Simulation summary

When La4Zn4InGa3 (Pm) is calculated with DFT (r2SCAN), the electronic density of states near the Fermi level (within about 0.4 eV) is 0.509 states/eV per atom. We ran DFT-PBEsol on Ta<sub>5</sub>VCo<sub>10</sub> (Immm, orthorhombic) (+1.5% (001) biaxial strain) and found that its electronic density of states near the Fermi level (within about 0.4 eV) is 0.978 states/eV per atom, its spin polarization near the Fermi level is 3.67 %, its largest local magnetic moment (spin contribution) is 0.464 Bohr magnetons and its mean biaxial stress (tension positive) is 5.019 GPa.